Calculated properties

We ran hybrid DFT (HSE06) on the neutral V<sub>Zr</sub> defect (site 1 of 2) in monoclinic ordered Hf<sub>0.6</sub>Zr<sub>0.4</sub>N (Cm, monoclinic) (30 atoms per supercell) and found that its average DOS within approximately ±0.4 eV of the Fermi level is 0.244 states/eV per atom.

We ran hybrid DFT (HSE06) on a neutral Sr vacancy in SrNiSi (P4/nmm) (24-atom cell) and found that its average DOS within approximately ±0.4 eV of the Fermi level is 0.557 states/eV per atom.

We ran r²SCAN+SOC on the neutral V<sub>Ir</sub> defect (site 4 of 5) in tetragonal ordered Hf<sub>0.75</sub>Ti<sub>0.25</sub>Ir<sub>3</sub> (P4/mmm, tetragonal) (32 atoms per supercell) and found that its average DOS within approximately ±0.4 eV of the Fermi level is 0.755 states/eV per atom.

When a (101)-oriented surface of tetragonal Pt<sub>5</sub>Zn (P4/mmm, tetragonal) (film 10.7 angstroms in thickness) is calculated with PET-OMat-S (machine-learned potential), the surface energy per unit area is 1.62 J/m^2.

When the neutral Y self-interstitial in Mg3Y3PdAuCu (P3, trigonal) (pure-element reservoirs, 27-atom supercell) is calculated with DFT (r2SCAN) (remark: doubtful: a label or description may not fit the structure that was computed), the E<sub>f</sub> is 2.96 eV.

When tetragonal Al<sub>3</sub>Ni<sub>2</sub> (I4/mmm, tetragonal) is calculated with OFR2, the average DOS within approximately ±0.4 eV of the Fermi level is 0.272 states/eV per atom.

When the (11-20) surface of In4P2AsSb (P3m1) (8.6 Å film) is calculated with DFT (PBEsol), the electron affinity is 3.91 eV.

When Nb substituting for W in W3Ru (Pm-3n) (1 in 24) is calculated with hybrid DFT (HSE06), the ΔE<sub>sub</sub> is -0.59 eV.

We ran DFT (r2SCAN) on I substituting for Te in Hg4S2SeTe (I-42m) (1 in 4) and found that its ΔE<sub>sub</sub> is -0.08 eV.

When orthorhombic CuInNi<sub>2</sub> (Cmcm, orthorhombic) is calculated with TPSS, the average DOS within approximately ±0.4 eV of the Fermi level is 0.561 states/eV per atom.

When the Se<sub>S</sub> defect in orthorhombic InSY<sub>3</sub> (Cmcm, orthorhombic) (1 out of 6) is calculated with r²SCAN+SOC, the average DOS within approximately ±0.4 eV of the Fermi level is 0.708 states/eV per atom.

When the (11-20) surface of LaIrAl2 (R3m) (6.5 Å film) is calculated with MACE-MPA-0 (machine-learned potential), the surface energy per unit area is 1.16 J/m^2.

We ran DFT (r2SCAN) on the Au<sub>Ag</sub> defect (next to 8 Ag, 1 Pd and 3 Pt) in monoclinic Ag<sub>6</sub>Pd<sub>2</sub>Pt (C2/m, monoclinic) (16.7% Au-doped) and found that its lattice constant a is 8.964 angstrom, its length of lattice vector b is 4.051 angstrom, its c-axis lattice parameter is 8.570 angstrom, its mean distance between the dopant and its 12 nearest neighbours is 2.865 angstrom and its relative change in volume per atom is 0.256 %.

We ran DFT (PBEsol) on cubic Br<sub>6</sub>Fr<sub>2</sub>KY (Fm-3m, cubic) and found that its Hill-averaged shear modulus G<sub>H</sub> is 4.85 GPa, its Young's modulus (Voigt–Reuss–Hill average) is 13.16 GPa, its C<sub>11</sub> is 37.14 GPa, its C<sub>12</sub> is 4.34 GPa and its C<sub>44</sub> is 1.45 GPa.

We ran DFT (r2SCAN) on the neutral V<sub>In</sub> defect (12-fold site) in orthorhombic In<sub>4</sub>IrPtSc<sub>2</sub> (Amm2, orthorhombic) (24 atoms per supercell) and found that its mean outward relaxation of the nearest neighbours around the defect is -0.062 angstrom and its maximum host-atom displacement is 0.243 angstrom.

When cubic Al<sub>12</sub>NbTi<sub>3</sub> (Im-3m, cubic) is calculated with OFR2, the ΔH<sub>f</sub> is -0.37 eV per atom.

We ran DFT (r2SCAN) on the neutral V<sub>Ga</sub> defect in rhombohedral Ga<sub>3</sub>In<sub>3</sub>O<sub>12</sub>W (R3, rhombohedral) (38 atoms per supercell) and found that its total spin moment per cell is 3 μ_B and its maximum atom-resolved spin moment is 0.854 μ_B.

When a (100)-oriented surface of orthorhombic MgS<sub>2</sub>TeZn<sub>2</sub> (Imm2, orthorhombic) (film 6.0 angstroms in thickness) is calculated with DFT (LDA), the computed min. direct gap is 1.760 eV.

When triclinic C<sub>14</sub>N<sub>2</sub>H<sub>6</sub>SeS (P1, triclinic) is calculated with DD-RSH-CAM, the computed band-gap energy is 2.65 eV.

We ran rev-vdW-DF2 on Ra substituting for K in K2Te3 (Pnma) (1 in 16) and found that its computed largest energy gap near the Fermi level is 0.390 eV and its computed gap between the highest occupied and lowest unoccupied levels is 0.000 eV.

We ran BEEF-vdW on the (110) surface of TiMnRhCo (F-43m) (8.4 Å film) (remark: doubtful) and found that its total magnetic moment per atom is 1.06 Bohr magnetons per atom.

When a nanosheet of tetragonal I<sub>2</sub>O<sub>2</sub>Sr<sub>2</sub>Zn (I4/mmm, tetragonal) (1L) is calculated with r²SCAN+D3(BJ), the ionisation energy is 5.42 eV.

When rhombohedral MnNi<sub>3</sub>Se<sub>3</sub>Te (R3m, rhombohedral) is calculated with DFT (PBEsol), the computed band-gap energy is 0.00 eV.

When a sheet of InSb2Te4 (R-3m) (2 layers) is calculated with r²SCAN+D3(BJ) (remark: doubtful: two programs disagree under rev-vdW-DF2), the cleavage energy is 0.38 J/m^2.

When Mg4NbRh5 (P4/mmm) is calculated with r²SCAN+D3(BJ), the average DOS within approximately ±0.2 eV of the Fermi level is 0.451 states/eV per atom.

We ran DD-PBE0 on a neutral O vacancy (site 3 of 3) in V2O5 (Fdd2) (28-atom cell) and found that its computed gap between the highest occupied and lowest unoccupied levels is 3.313 eV, its total spin moment per cell is 2 μ_B and its maximum atom-resolved spin moment is 0.994 μ_B.

We ran DFT (PBEsol) on a (110)-oriented surface of rocksalt GaN (film 13.4 angstroms in thickness) and found that its electron affinity is 4.73 eV. Measurements on GaN (P63mc) find an electron affinity of 4.11 eV.

We ran hybrid DFT (HSE06) on the Zn<sub>Li</sub> defect (site 1 of 2) in tetragonal BeLi<sub>2</sub>Se<sub>4</sub>Si (I-4, tetragonal) (25% Zn-doped) and found that its computed largest energy gap near the Fermi level is 3.233 eV and its computed gap between the highest occupied and lowest unoccupied levels is 0.000 eV.

We ran DFT (r2SCAN) on cubic AlCo<sub>2</sub>Mo (Fm-3m, cubic) and found that its ΔH<sub>f</sub> is -0.24 eV per atom.

When tetragonal MoSi<sub>6</sub>TaW (I4mm, tetragonal) is calculated with PET-MAD-S 1.6 (machine-learned potential), the C<sub>44</sub> is 190.7 GPa, the ν<sub>VRH</sub> is 0.155, the aggregate compressional wave velocity V<sub>P</sub> is 6.889 km s⁻¹, the shear sound speed (polycrystalline) is 4.402 km s⁻¹ and the θ<sub>D</sub> from the mean sound velocity is 603.3 K.

When the neutral V<sub>Cr</sub> defect in rhombohedral Cr<sub>3</sub>N<sub>2</sub> (R-3c, rhombohedral) (40 atoms per supercell) is calculated with DFT (PBEsol) (remark: doubtful), the mean outward relaxation of the nearest neighbours around the defect is 0.032 angstrom and the maximum host-atom displacement is 0.071 angstrom.

When the Cu<sub>Ru</sub> defect in tetragonal CGa<sub>2</sub>Ru<sub>2</sub>Y (P4/mmm, tetragonal) (1 out of 8) is calculated with DFT (r2SCAN), the lattice constant a is 4.078 angstrom, the c-axis lattice parameter is 5.480 angstrom, the mean distance between the dopant and its 2 nearest neighbours is 2.033 angstrom and the relative change in volume per atom is -0.246 %.